Simulation summary

octafluorocyclobutane adsorbed on hydroxylated bixbyite In2O3(111), with 3.4 bridging OH per nm², associative (non-dissociative) adsorption at 0.56 nm⁻²; r2SCAN+rVV10; shortest non-bonded adsorbate F to surface In distance 3.26 Å; largest Δd(C-F) on adsorption 0.010 Å